Simulation summary

r²SCAN+U run on FeLi6Br6Cl2 (I4/mmm) finished: cell volume per atom = 20.9 Å³/atom
r²SCAN+rVV10 run on Sn2CaRb3Cl9 (P-3m1) finished: cell volume per atom = 32.5 Å³/atom
r2SCAN run on SrGe3S4 (Pm) finished: cell volume per atom = 22.4 Å³/atom
r²SCAN+U run on TlCeIn2Cl6 (R3) finished: cell volume per atom = 34.1 Å³/atom
r²SCAN+rVV10 run on La4SbAs2S (Imma) finished: cell volume per atom = 29.8 Å³/atom
r²SCAN+U+rVV10 run on ScCo2RbBr8 (C2/m) finished: cell volume per atom = 31.6 Å³/atom
r2SCAN run on Ga4Sr5Ba (C2/m) finished: cell volume per atom = 36.0 Å³/atom
r²SCAN+rVV10 run on AuTlSe (Pmma) finished: cell volume per atom = 27.2 Å³/atom
r2SCAN run on Ni5FeTi6 (P2/m) finished: cell volume per atom = 13.3 Å³/atom
r²SCAN+rVV10 run on SnMgBaS4 (Fdd2) finished: cell volume per atom = 27.3 Å³/atom
r2SCAN run on GeIrS (P21/c) finished: cell volume per atom = 16.7 Å³/atom
r2SCAN run on Al10Ru2U (Cmcm) finished: cell volume per atom = 16.1 Å³/atom